We ran PBEsol ΔSCF on r²SCAN+rVV10 geometries on a surface Co atom (bonded to 9 Co, and to Hf of the adsorbate; 0.2 Å below the adsorbate-free surface's top heavy atom) beside intact adsorbed HfBr4 on bare Co(0001) (coverage 1.19 per nm²) (remark: its lab check passed, but had no case like this; about the mean of a spin-split line) and found that its binding energy offset of the cobalt 2p3/2 photoemission peak from the substrate's own peak is 0.08 eV.